Within LC-ωPBE-D3(BJ)/SMD//B3LYP-D4, the aqueous oxidation of the Ge-Si bond of GeH(OH)2-SiH3 (a cluster model of SiGe) by H2O2 (3 further explicit waters, etchant at 1 mol/L, multistep oxidation) (remark: this method missed its lab check) is found to have a Gibbs energy of the fourth intermediate relative to the separated reactants (with the bond broken and nothing in its place, 25 °C) of 46.2 kJ/mol, a Gibbs energy of the fifth transition state relative to the separated reactants (Ge-O forms, O-O breaks and 3 H transfers, 25 °C) of 118.9 kJ/mol and a Gibbs energy of the product complex relative to the separated reactants (25 °C) of -432.2 kJ/mol.
Ag on Si's site next to interstitial H in diamond cubic Si [Fd-3m] (net spin 1 μB at charge -1 and 0 μB at charge -2) was studied in HISS (remark: this level is far from its measurements; such values missed their lab check), where its relaxation energy (charge -1, from the geometry of charge -2) equals 0.13 eV, its Huang Rhys factor (charge -1, from the geometry of charge -2) equals 6.8, its effective phonon energy (charge -1, along the -1/-2 configuration coordinate) equals 19 meV, its relaxation energy (charge -2, from the geometry of charge -1) equals 0.12 eV, its Huang Rhys factor (charge -2, from the geometry of charge -1) equals 6.6 and its effective phonon energy (charge -2, along the -1/-2 configuration coordinate) equals 19 meV.
Within ωB97M(2)//PBE0-D3(BJ), the gas-phase reaction Al(vinyl)Cl2 → AlHCl2 + C2H2 (remark: not checked against measurements) is found to have an activation enthalpy at 298 K (one step) of 212.4 kJ/mol.
Within HISS, Cl at an interstitial site in amorphous In-Ga oxide (In:Ga = 3:1 at. ratio) (mean over sites, Fermi level at the conduction band minimum, against ½Cl2) (remark: a learned potential made the glass; not checked against measurements) is found to have a formation energy (charge -1) of -0.58 eV.
Ge-F bond breaking in Ge(OH)$_3$-F (etchant: HCl, solvent: water) (3 further explicit waters, etchant at 1 mol/L, its parts already together, associative path) was studied in ωB97M-V/SMD//B3LYP-D4 (remark: this method missed its lab check), where its Gibbs energy of the reactant complex relative to the separated reactants (25 °C) equals 15.0 kJ/mol, its Gibbs energy of the first transition state relative to the separated reactants (Ge-Cl forms, 25 °C) equals 17.6 kJ/mol, its Gibbs energy of the intermediate relative to the separated reactants (adduct, 25 °C) equals 5.9 kJ/mol, its Gibbs energy of the second transition state relative to the separated reactants (Ge-F breaks and H transfer, 25 °C) equals 28.6 kJ/mol and its Gibbs energy of the product complex relative to the separated reactants (25 °C) equals 12.4 kJ/mol.
Ge-substituted rutile TiO$_2$ (1 Ge_Ti per 8-f.u. cell) ((001) film at 0% biaxial strain, space group C2/m, the ideal rutile cell's axes a ≤ b, single domain at 0 K and fixed strain) was studied in PBEsol (remark: the same calculation in r2SCAN+rVV10 missed its lab check; undoped rutile TiO2 comes out much too soft), where its mean static permittivity equals 161, its static permittivity normal to the film equals 202, its static permittivity along a equals 141, its static permittivity along b equals 141 and its static permittivity along c equals 202.
Within harmonic transition-state theory on rev-vdW-DF2, the surface reaction AlH$_3$I_ads + Cu_ads → AlH$_2$I_ads + CuH_ads on Al-terminated θ-CuAl$_2$(001) (remark: this method missed its lab check on barriers; the surface itself rearranges) is found to have a log10 of the forward rate constant in s⁻¹ (200 °C, per site at unit coverages) of 10.8, a log10 of the forward rate constant in s⁻¹ (300 °C, per site at unit coverages) of 11.3 and a log10 of the forward rate constant in s⁻¹ (400 °C, per site at unit coverages) of 11.6.
Within r2SCAN-D4/SMD//B3LYP-D4, the aqueous hydrolysis of [B(OH)F$_2$-F]⁻ at its B–F bond with the help of HF (3 further explicit waters, etchant at 1 mol/L, dissociative path) (remark: this method missed its lab check; the change with temperature is unreliable; rough, as its top isn't a saddle) is found to have a log10 of the Eyring rate per bond in s⁻¹ (80 °C, 1 mol/L of etchant) of 0.2.